harmonic transition-state theory on rev-vdW-DF2 run on transfer of one iodine atom from AlI₃* to the surface, leaving AlI₂*, on RhAl(110) (Al/Rh-terminated, 3.0 preadsorbed PF₃/nm²), 1.01 nm² of surface per periodic cell (remark: this method missed its lab check on clean surfaces' barriers; the layer rearranges into a higher form than its reference, and a lower one may exist; no saddle, as the path falls straight to the products; may be too fast, as any rise to the separated fragments isn't counted) finished: log10 of the reactive uptake coefficient at 300 °C, excluding site blocking by the layer = 0.0
harmonic transition-state theory on optB88-vdW//rev-vdW-DF2 run on bond-breaking step Si₂H₆* → SiH₃SiH₂* + H* on chlorine-precovered molybdenum (321), 7.2 Cl nm⁻², 1.11 nm² of surface per periodic cell (remark: the same calculation in rev-vdW-DF2 missed its lab check on clean surfaces' barriers; the layer rearranges into a higher form than its reference, and a lower one may exist) finished: log10 of the reactive uptake coefficient at 300 °C, excluding site blocking by the layer = -0.2
harmonic transition-state theory on RPBE//rev-vdW-DF2 run on conversion of adsorbed CH₃CH₂OH to adsorbed CH₃CH₂O plus adsorbed hydrogen on Ru(0001) covered beforehand by 1.3 hfac per nm², 1.59 nm² cell, hfac: hexafluoroacetylacetonate (remark: the barrier may be too high, as the path starts above the reactants' lowest state; any barrier to entering the layer is left out) finished: log10 of the reactive uptake coefficient at 300 °C, excluding site blocking by the layer = -10.5
harmonic transition-state theory on rev-vdW-DF2 run on reaction IrCp(CO)2* → Ir(CO)2* + (Cp)* on Ir(211) precovered with 7.7 O per nm², 1.82 nm² of surface per periodic cell (remark: this method missed its lab check on clean surfaces' barriers; the barrier may be too high, as the path starts above the reactants' lowest state; no saddle was found on the path; may be too fast, as any rise to the separated fragments isn't counted) finished: log10 of the reactive uptake coefficient at 300 °C, excluding site blocking by the layer = 0.0
harmonic transition-state theory on optB88-vdW//rev-vdW-DF2 run on reaction Co(iPr-dad)2* → Co(iPr-dad)* + iPr-dad* on Co/Si-terminated CoSi(100) precovered with 15.4 Si per nm², 1.56 nm² cell, iPr-dad: 1,4-diisopropyl-1,4-diazabutadiene (remark: the same calculation in rev-vdW-DF2 missed its lab check on clean surfaces' barriers; the barrier may be far too high, as the path may not begin at the reactant's lowest pose; the surface itself rearranges; the layer is metastable; only an estimate, as no saddle converged) finished: log10 of the reactive sticking coefficient at 300 °C = 0.0
harmonic transition-state theory on r2SCAN+rVV10//rev-vdW-DF2 run on elementary step CH₃CH(CH₃)OH(ad) → CH₃CH(CH₂)OH(ad) + H(ad) on acac-modified Rh(111) (ligand density 1.9 nm⁻²), 1.57 nm² cell, acac: acetylacetonate (remark: the same calculation in rev-vdW-DF2 missed its lab check on clean surfaces' barriers; any barrier to entering the layer is left out; the slab's lower magnetic state isn't used; may be too fast, as any rise to the separated fragments isn't counted) finished: log10 of the reactive uptake coefficient at 300 °C, excluding site blocking by the layer = 0.0
harmonic transition-state theory on RPBE//rev-vdW-DF2 run on AlI₃* → AlI₂* + I* step on an Al₃Sc(111) slab with Al/Sc termination and 2.5 Me-amd per nm² already adsorbed, 2.03 nm² cell, Me-amd: N,N'-dimethylacetamidinate (remark: may be too fast, as any rise to the separated fragments isn't counted) finished: log10 of the reactive uptake coefficient at 300 °C, excluding site blocking by the layer = -3.8
harmonic transition-state theory on optB88-vdW//rev-vdW-DF2 run on the reaction Ni(PF3)4* → Ni(PF3)3* + PF3* on Ni/Si-terminated NiSi(111) precovered with 13.0 Si per nm², 1.54 nm² cell (remark: the same calculation in rev-vdW-DF2 missed its lab check on clean surfaces' barriers; the surface itself rearranges; the search may have missed a lower arrangement of the layer) finished: log10 of the reactive sticking coefficient at 300 °C = -3.7
harmonic transition-state theory on r2SCAN+rVV10//rev-vdW-DF2 run on SiH₃Cl* → SiH₂Cl* + H* on Si-terminated C54-TiSi₂(111) with 8.8 Br/nm² preadsorbed, 1.36 nm² of surface per periodic cell (remark: the same calculation in rev-vdW-DF2 missed its lab check on clean surfaces' barriers; the layer has a lower arrangement that the search missed; the barrier may be too high, as the path starts above the reactants' lowest state; the surface itself rearranges; counts from the reactant's rearranged layer; the top may be too high, as its layer is in a higher form than the reactant's; the search may have missed a lower arrangement of the layer; may include a further rebuilding of the surface; the layer is metastable) finished: log10 of the reactive uptake coefficient at 300 °C, excluding site blocking by the layer = -19.5
harmonic transition-state theory on r2SCAN+rVV10//rev-vdW-DF2 run on Ni(CH₂CHCH₂)₂(ads) → Ni(CH₂CHCH₂)(ads) + CH₂CHCH₂(ads) on NiSi₂(111) (Si termination, Cl precoverage 7.8 nm⁻²), 1.15 nm² of surface per periodic cell (remark: the same calculation in rev-vdW-DF2 missed its lab check on clean surfaces' barriers; the surface itself rearranges; the layer rearranges into a higher form than its reference, and a lower one may exist; may be too fast, as any rise to the separated fragments isn't counted) finished: log10 of the reactive uptake coefficient at 300 °C, excluding site blocking by the layer = -9.9
harmonic transition-state theory on optB88-vdW//rev-vdW-DF2 run on reaction CO* → C* + O* on Si-terminated tetragonal WSi2(112) precovered with 9.6 CO per nm², 1.24 nm² of surface per periodic cell (remark: the same calculation in rev-vdW-DF2 missed its lab check on clean surfaces' barriers; the layer has a lower arrangement that the search missed; the surface itself rearranges; the search may have missed a lower arrangement of the layer; may include a further rebuilding of the surface; the layer is metastable) finished: log10 of the reactive uptake coefficient at 300 °C, excluding site blocking by the layer = -8.0
harmonic transition-state theory on optB88-vdW//rev-vdW-DF2 run on reaction SiH₃N(CH₃)₂* → N(CH₃)₂* + SiH₃* on Si-terminated TaSi₂(10-12) precovered with 7.9 CH₃O per nm², 1.53 nm² of surface per periodic cell (remark: the same calculation in rev-vdW-DF2 missed its lab check on clean surfaces' barriers; the layer has a lower arrangement that the search missed; the surface itself rearranges; counts from the reactant's rearranged layer; the top may be too high, as its layer is in a higher form than the reactant's; the search may have missed a lower arrangement of the layer; may include a further rebuilding of the surface; only an estimate, as no saddle converged; may be too fast, as any rise to the separated fragments isn't counted) finished: log10 of the reactive uptake coefficient at 300 °C, excluding site blocking by the layer = -17.1
harmonic transition-state theory on optB88-vdW//rev-vdW-DF2 run on elementary step Ti(CH₃)Cl₃* ⟶ TiCl₃* + CH₃* on Al₃Ti(110) (Al termination) precovered with 7.1 CH₃/nm², 1.4 nm² of surface per periodic cell (remark: the same calculation in rev-vdW-DF2 missed its lab check on clean surfaces' barriers; the layer has a lower arrangement that the search missed; the saddle has no imaginary mode on a rigid slab; the program warned about an electronic state; the search may have missed a lower arrangement of the layer; the layer is metastable; a lower path may have been missed; may be too fast, as any rise to the separated fragments isn't counted) finished: log10 of the reactive uptake coefficient at 300 °C, excluding site blocking by the layer = -12.3
harmonic transition-state theory on RPBE//rev-vdW-DF2 run on reaction Ru(tmm)(CO)3* → Ru(CO)3* + tmm* on Al-terminated RuAl(100) precovered with 14.9 Al per nm², 1.61 nm² cell, tmm: trimethylenemethane (remark: the barrier may be far too high, as the path may not begin at the reactant's lowest pose; the surface itself rearranges; the layer is metastable; the path may rise further; only an estimate, as no saddle converged; may be too fast, as any rise to the separated fragments isn't counted) finished: log10 of the reactive sticking coefficient at 300 °C = -16.9
harmonic transition-state theory on optB88-vdW//rev-vdW-DF2 run on transfer of one hydrogen atom from AlH(CH₃)₂* to the surface, leaving Al(CH₃)₂*, on NiAl(110) (Al/Ni-terminated, 7.5 preadsorbed CH₃/nm²), 0.94 nm² of surface per periodic cell (remark: the same calculation in rev-vdW-DF2 missed its lab check on clean surfaces' barriers; the layer has a lower arrangement that the search missed; counts from the reactant's rearranged layer; the top may be too high, as its layer is in a higher form than the reactant's) finished: log10 of the reactive uptake coefficient at 300 °C, excluding site blocking by the layer = -0.7
harmonic transition-state theory on RPBE//rev-vdW-DF2 run on reaction Si3H8* → SiH3SiH2* + SiH3* on Si-terminated IrSi(011) (axes b < a < c) precovered with 4.4 PF3 per nm², 1.57 nm² of surface per periodic cell (remark: further bonds break past the saddle) finished: log10 of the reactive uptake coefficient at 300 °C, excluding site blocking by the layer = -35.8
harmonic transition-state theory on RPBE//rev-vdW-DF2 run on reaction Cu(dmap)2* → Cu(dmap)* + dmap* on Al-terminated θ-CuAl2(001) precovered with 16.4 H per nm², 1.83 nm² cell, dmap: 1-dimethylamino-2-propoxide (remark: the surface itself rearranges; the layer rearranges into a higher form than its reference, and a lower one may exist; may include a further rebuilding of the surface; may be too fast, as any rise to the separated fragments isn't counted) finished: log10 of the reactive uptake coefficient at 300 °C, excluding site blocking by the layer = -3.1
harmonic transition-state theory on rev-vdW-DF2 run on SiH₃–Cl bond-breaking step SiH₃Cl* → SiH₃* + Cl* on Si-terminated NbSi₂(10-12) with 7.8 CH₃O nm⁻² preadsorbed, 1.53 nm² of surface per periodic cell (remark: this method missed its lab check on clean surfaces' barriers; the saddle has no imaginary mode on a rigid slab; the surface itself rearranges; the layer rearranges into a higher form than its reference, and a lower one may exist; the barrier may be too low, as DFT didn't follow the whole path) finished: log10 of the reactive uptake coefficient at 300 °C, excluding site blocking by the layer = -18.7
harmonic transition-state theory on r2SCAN+rVV10//rev-vdW-DF2 run on decomposition of adsorbed TaCl₅ to adsorbed TaCl₄ and adsorbed Cl on aluminum-terminated Al₃Ta(110) with 17.2 preadsorbed aluminum atoms per square nanometer, 1.4 nm² of surface per periodic cell (remark: the same calculation in rev-vdW-DF2 missed its lab check on clean surfaces' barriers; no saddle was found on the path; may be too fast, as any rise to the separated fragments isn't counted) finished: log10 of the reactive sticking coefficient at 300 °C = 0.0
harmonic transition-state theory on RPBE//rev-vdW-DF2 run on the reaction AlH3(N(CH3)3)* → AlH2(N(CH3)3)* + H* on Al/Ir-terminated IrAl(110) precovered with 15.6 Ir per nm², 1.02 nm² cell (remark: may be too fast, as any rise to the separated fragments isn't counted) finished: log10 of the reactive sticking coefficient at 300 °C = 0.0
harmonic transition-state theory on RPBE//rev-vdW-DF2 run on SiCl₄* → SiCl₃* + Cl* step on PtSi(011) with Si termination, axes b < a < c, and 17.7 Pt per nm² preadsorbed, 1.58 nm² of surface per periodic cell (remark: the saddle is mainly another motion than the bond's breaking; may be too fast, as any rise to the separated fragments isn't counted) finished: log10 of the reactive sticking coefficient at 300 °C = -10.2